Simulation summary

## CdHg$_{3}$Te$_{4}$ in Pmn2$_{1}$, under biaxial strain of -1.5% in the (001) plane
r²SCAN results
length of lattice vector a: 9.148 angstrom
length of lattice vector b: 7.913 angstrom
unit cell dimension c: 7.711 angstrom
D$_{calc}$: 7.287 g cm⁻³
average nearest-neighbor distance: 2.825 angstrom
shortest Te–neighbor distance in the first coordination shell: 2.822 angstrom

## MnFe3Al2 in Cmmm, at 8 GPa
GGA-PBEsol results
volume per atom: 10.7 A^3/atom

## Ba2Rh2Zn in R-3m, +1.6% biaxial strain in the (10-10) plane, other dimensions held
GGA-PBEsol results
remark: doubtful
density of states within about 0.2 eV of the Fermi energy: 1.074 states/eV per atom

## Mn$_{2}$AlIn in P4/mmm
GGA-PBEsol results
lowest zone-center optical phonon frequency (negative if imaginary): -82.40 cm⁻¹